## HfZr₂Ni₄Ge₄ (Immm, orthorhombic), under uniaxial strain of -1% in the [100] direction
PET-OMat-S (machine-learned potential) results
volume: 15.1 Å³/atom

## La3TiAl2O9 (P-3m1)
r2SCAN results
volume: 11.3 Å³/atom